Computed values

the gas-phase dissociative ionization e⁻ + TiF2(NMe2) → TiF2⁺ + NMe2 + 2 e⁻ was studied in r2SCAN-D4//ωB97X-D3(BJ) (remark: not checked against measurements), where its reaction threshold energy from thermochemistry at 0 K equals 11.53 eV.

the reaction Nb(SH)<sub>4</sub>(g) + e⁻ → Nb(SH)<sub>3</sub>⁺(g) + SH(g) + 2e⁻ was studied in CCSD(T)//ωB97X-D3(BJ) (remark: not checked against measurements), where its reaction threshold energy from thermochemistry at 0 K equals 10.85 eV.

the gas-phase dissociative electron attachment e⁻ + SiCl(NMe2) → Si(NMe2) + Cl⁻ was studied in r2SCAN-D4//ωB97X-D3(BJ) (remark: not checked against measurements), where its reaction threshold energy from thermochemistry at 0 K equals 0.89 eV.

the gas-phase dissociative electron attachment e⁻ + BMe → B⁻ + CH3 was studied in B2GP-PLYP-D3(BJ)//ωB97X-D3(BJ) (remark: not checked against measurements), where its reaction threshold energy from thermochemistry at 0 K equals 3.61 eV.

Within r2SCAN-D4//ωB97X-D3(BJ), the dissociative attachment process e + Mo(CF<sub>3</sub>)F<sub>5</sub> → F⁻ + Mo(CF<sub>3</sub>)F<sub>4</sub> in the gas phase (remark: not checked against measurements) is found to have a reaction threshold energy from thermochemistry at 0 K of 0.60 eV.

the gas-phase dissociative ionization e⁻ + Hf(CF3)(OMe)3 → Hf(OMe)3⁺ + CF3 + 2 e⁻ was studied in ωB97M-V//ωB97X-D3(BJ) (remark: not checked against measurements), where its reaction threshold energy from thermochemistry at 0 K equals 9.57 eV.

the gas-phase dissociative electron attachment e⁻ + Hdmpd → CH3CCHC(CH2)CH3 + CH3⁻ (parent molecule: 2,4-dimethyl-1,3-pentadiene) was studied in PBE0-D3(BJ)//ωB97X-D3(BJ) (remark: not checked against measurements), where its reaction threshold energy from thermochemistry at 0 K equals 4.02 eV.

Within ωB97M-V//ωB97X-D3(BJ), the production of NH<sub>2</sub>⁻ plus SeH by dissociative attachment of a free electron to vapor-phase SeH(NH<sub>2</sub>) (remark: not checked against measurements) is found to have a reaction threshold energy from thermochemistry at 0 K of 1.65 eV.

dissociative electron ionisation of an isolated IrOF<sub>2</sub> molecule giving neutral IrOF, F⁺ and 2 outgoing electrons was studied in CCSD(T)//ωB97X-D3(BJ) (remark: not checked against measurements; some of this molecule's thresholds have a large triples correction), where its reaction threshold energy from thermochemistry at 0 K equals 20.31 eV.

the gas-phase dissociative electron attachment e⁻ + SeHPh → SePh⁻ + H was studied in ωB97M-V//ωB97X-D3(BJ) (remark: not checked against measurements), where its reaction threshold energy from thermochemistry at 0 K equals 0.83 eV.

Within B2GP-PLYP-D3(BJ)//ωB97X-D3(BJ), the gas-phase dissociative ionization e⁻ + Htfac → tfac⁺ (rearranged) + H + 2 e⁻ (parent molecule: trifluoroacetylacetone (enol), tfac: the neutral radical of the trifluoroacetylacetonato ligand) (remark: this method's mean absolute error is over its lab check's limit) is found to have a reaction threshold energy from thermochemistry at 0 K of 12.94 eV.

the gas-phase dissociative ionization e⁻ + tmeda → (CH3)2NCHCH2N(CH3)2 + H⁺ + 2 e⁻ (parent molecule: tetramethylethylenediamine) was studied in r2SCAN-D4//ωB97X-D3(BJ), where its reaction threshold energy from thermochemistry at 0 K equals 17.16 eV.

gas-phase negative ion formation via e⁻ + CH3CHFCH3 → CH3CHFCH2 + H⁻ (parent molecule: 2-fluoropropane) was studied in B2GP-PLYP-D3(BJ)//ωB97X-D3(BJ) (remark: not checked against measurements), where its reaction threshold energy from thermochemistry at 0 K equals 3.78 eV.

Within r2SCAN-D4//ωB97X-D3(BJ), the gas-phase dissociative electron attachment e⁻ + Te(NH2)2 → Te(NH2)⁻ + NH2 (remark: not checked against measurements) is found to have a reaction threshold energy from thermochemistry at 0 K of 0.63 eV.

Within r2SCAN-D4//ωB97X-D3(BJ), the gas-phase dissociative ionization e⁻ + SeO(OH) → Se(OH)⁺ + O + 2 e⁻ (remark: not checked against measurements) is found to have a reaction threshold energy from thermochemistry at 0 K of 13.42 eV.

Within B2GP-PLYP-D3(BJ)//ωB97X-D3(BJ), the gas-phase dissociative electron attachment e⁻ + Co(CO)(NO)(OH2) → Co(NO)(OH2)⁻ (as loosely held pieces) + CO (remark: not checked against measurements) is found to have a reaction threshold energy from thermochemistry at 0 K of 0.99 eV.

Within r2SCAN-D4//ωB97X-D3(BJ), the electron-induced heterolytic cleavage PH(SiH<sub>3</sub>) → P(SiH<sub>3</sub>)⁺ + H⁻ with isomerization of the cation in the gas phase (remark: not checked against measurements) is found to have a reaction threshold energy from thermochemistry at 0 K of 10.63 eV.

the gas-phase dissociative ionization e⁻ + 4-FC6H4NH2 → C6H6N⁺ (SMILES Nc1cc[c]cc1) + F + 2 e⁻ (parent molecule: 4-fluoroaniline) was studied in r2SCAN-D4//ωB97X-D3(BJ), where its reaction threshold energy from thermochemistry at 0 K equals 12.77 eV.

Within PBE0-D3(BJ)//ωB97X-D3(BJ), the gas-phase ion-pair formation e⁻ + CF3C≡CH → CF3⁺ + C2H⁻ + e⁻ (parent molecule: 3,3,3-trifluoropropyne) (remark: not checked against measurements) is found to have a reaction threshold energy from thermochemistry at 0 K of 11.45 eV.

Within PBE0-D3(BJ)//ωB97X-D3(BJ), the gas-phase ion-pair formation e⁻ + ZrCpMe → ZrMe⁺ + Cp⁻ + e⁻ (remark: not checked against measurements) is found to have a reaction threshold energy from thermochemistry at 0 K of 8.97 eV.

the gas-phase ion-pair formation e⁻ + InMe(NHtBu) → In(NHtBu)⁺ + CH3⁻ + e⁻ was studied in r2SCAN-D4//ωB97X-D3(BJ) (remark: not checked against measurements), where its reaction threshold energy from thermochemistry at 0 K equals 7.92 eV.

Within PBE0-D3(BJ)//ωB97X-D3(BJ), the gas-phase ion-pair formation e⁻ + SnMe(OH)2 → Sn(OH)2⁻ + CH3⁺ + e⁻ (remark: not checked against measurements) is found to have a reaction threshold energy from thermochemistry at 0 K of 10.25 eV.

Within r2SCAN-D4//ωB97X-D3(BJ), the reaction IrBr(CO)<sub>3</sub>(g) + e⁻ → IrBr(CO)<sub>2</sub>(g) + CO⁺(g) + 2e⁻ (remark: not checked against measurements) is found to have a reaction threshold energy from thermochemistry at 0 K of 15.44 eV.

the production of OCH<sub>2</sub>CF<sub>3</sub>⁻ plus TiCl<sub>3</sub> by dissociative attachment of a free electron to vapor-phase TiCl<sub>3</sub>(OCH<sub>2</sub>CF<sub>3</sub>) was studied in B2GP-PLYP-D3(BJ)//ωB97X-D3(BJ) (remark: not checked against measurements), where its reaction threshold energy from thermochemistry at 0 K equals 1.75 eV.

the gas-phase dissociative ionization e⁻ + SiH(NMe2) → SiH⁺ + NMe2 + 2 e⁻ was studied in CCSD(T)//ωB97X-D3(BJ) (remark: not checked against measurements), where its reaction threshold energy from thermochemistry at 0 K equals 12.03 eV.

the gas-phase dissociative ionization e⁻ + EtCHO → C2H5 + HCO⁺ + 2 e⁻ (parent molecule: propanal) was studied in B2GP-PLYP-D3(BJ)//ωB97X-D3(BJ) (remark: this method's mean absolute error is over its lab check's limit), where its reaction threshold energy from thermochemistry at 0 K equals 11.62 eV.

Within CCSD(T)//ωB97X-D3(BJ), the gas-phase dissociative ionization e⁻ + HfBr(NMe2) → Hf(NMe2)⁺ + Br + 2 e⁻ (remark: not checked against measurements; the spin-orbit correction may lower a closed shell slightly too much; spin-contaminated) is found to have a reaction threshold energy from thermochemistry at 0 K of 10.50 eV.

Within ωB97M-V//ωB97X-D3(BJ), the gas-phase dissociative ionization e⁻ + HfCp2(NH2) → HfCp(NH2)⁺ + Cp + 2 e⁻ (remark: not checked against measurements) is found to have a reaction threshold energy from thermochemistry at 0 K of 10.63 eV.

Within PBE0-D3(BJ)//ωB97X-D3(BJ), the gas-phase dissociative ionization e⁻ + MgCp2 → MgCp⁺ + Cp + 2 e⁻ (remark: not checked against measurements) is found to have a reaction threshold energy from thermochemistry at 0 K of 9.95 eV.

Within CCSD(T)//ωB97X-D3(BJ), the reaction RhOF<sub>2</sub>(g) + e⁻ → RhF<sub>2</sub>⁻(g) + O(g) (remark: not checked against measurements; some of this molecule's thresholds have a large triples correction) is found to have a reaction threshold energy from thermochemistry at 0 K of 0.61 eV.

the gas-phase dissociative ionization e⁻ + SiMe(OH)3 → Si(OH)3 + CH3⁺ + 2 e⁻ was studied in B2GP-PLYP-D3(BJ)//ωB97X-D3(BJ) (remark: not checked against measurements), where its reaction threshold energy from thermochemistry at 0 K equals 13.83 eV.

Within PBE0-D3(BJ)//ωB97X-D3(BJ), the reaction BCl(NH<sub>2</sub>)<sub>2</sub>(g) + e⁻ → B(NH<sub>2</sub>)<sub>2</sub>⁻(g) + Cl(g) (remark: not checked against measurements) is found to have a reaction threshold energy from thermochemistry at 0 K of 5.32 eV.